Simulation summary

HfCoCuAl (Pmm2) by PET-OMat-S (machine-learned potential) (remark: without LO-TO splitting) => highest optical phonon frequency at Γ 334 1/cm